rMS-RPBEl run on CsKRbBiF6 (space group R3) (remark: doubtful: the cell and its end members may not have kept one structure) finished: enthalpy of mixing ΔH_mix from the R3 end members CsRb2BiF6 and CsK2BiF6 = -4.437 meV per atom